Calculated properties

According to PBE, Fe3Pt3PdNi5 (Pm) has a magnetic moment of 1.18 μB/atom.